DFT results

With MACE-MPA-0 (machine-learned potential), we obtain for Cd_Sc (site 1 of 2) in rhombohedral Lu3ScO6 in R-3, No. 148 (1 in 4) a substitution energy E_sub of 7.5 eV.
Calculations on Hf_Ti (site 1 of 2) in orthorhombic Ba4Ti3O10 in Fmm2, No. 42 (1 in 6) with DFT (PBEsol) yield a substitution energy E_sub of -0.9 eV.
Calculations on F_N in hexagonal Ti2ZnN in P6_3/mmc, No. 194 (1 in 8) with HSE06 hybrid DFT yield a substitution energy E_sub of 1.6 eV.
With MACE-MPA-0 (machine-learned potential), we obtain for Ag substituting for Hg in MgHgSe2 in P21/m (1 in 8) (remark: doubtful) a substitution energy E_sub of 0.3 eV.